Computed values

Formula  Symmetry  Case  Functional  Remark  Result
TaPd6Bi  P4/mmm, #123  Cd_Pd defect (next to 8 Pd and 4 Ta), 1 in 24  HSE12s  -  D(E) averaged from about 0.4 eV below to about 0.4 eV above E_F 0.484 states/eV per atom
RhZn2Ga  P4/mmm  -  SG4  -  D(E) averaged from about 0.4 eV below to about 0.4 eV above E_F 0.401 states/eV per atom
Ti5Zn2Al  I4/mmm, #139  Nb_Ti defect (next to 4 Al and 8 Ti), 1 in 20  DFT-PBEsol  doubtful: it relaxed to a cell whose proportions differ from the given one's by over 8%  D(E) averaged from about 0.4 eV below to about 0.4 eV above E_F 1.010 states/eV per atom
L12 PdCu3  -  Ru_Pd defect, 1 in 8  DFT-PBEsol  -  D(E) averaged from about 0.4 eV below to about 0.4 eV above E_F 0.528 states/eV per atom
Mn3Ir5  Cmmm, #65  -  DFT-r2SCAN  -  D(E) averaged from about 0.4 eV below to about 0.4 eV above E_F 0.896 states/eV per atom; spin polarization near the Fermi level 45.82 %; maximum spin magnetic moment on a single atom 3.651 Bohr magnetons
Ag6TeO8  R-3, #148  neutral Va_O defect (next to 1 O), 30-atom cell  mBEEF  -  D(E) averaged from about 0.4 eV below to about 0.4 eV above E_F 0.443 states/eV per atom
MgY2Zn3  P-3m1, #164  Sr_Y defect (site 3 of 3), 1 in 12  DFT-HSE06  -  D(E) averaged from about 0.4 eV below to about 0.4 eV above E_F 0.416 states/eV per atom
NiIn2Te4  I-4, #82  neutral Va_In defect (site 2 of 2), 35-atom cell  DFT-r2SCAN  -  D(E) averaged from about 0.4 eV below to about 0.4 eV above E_F 0.715 states/eV per atom
MgSc4PtCu2  R-3m, #166  neutral Va_Cu defect, 32-atom cell  DFT-HSE06  -  D(E) averaged from about 0.4 eV below to about 0.4 eV above E_F 0.589 states/eV per atom
Hf6NO  R-3  P substituting for N, 1 in 4  DFT-r2SCAN  -  D(E) averaged from about 0.4 eV below to about 0.4 eV above E_F 0.450 states/eV per atom
Ca5Zn2Al  Fmmm, #69  neutral Al_Zn defect, 32-atom cell  HISS  -  D(E) averaged from about 0.4 eV below to about 0.4 eV above E_F 0.575 states/eV per atom
TiCu6Al6  C2/m, #12  neutral C_i defect, 26-atom cell  DFT-PBEsol  -  D(E) averaged from about 0.4 eV below to about 0.4 eV above E_F 0.314 states/eV per atom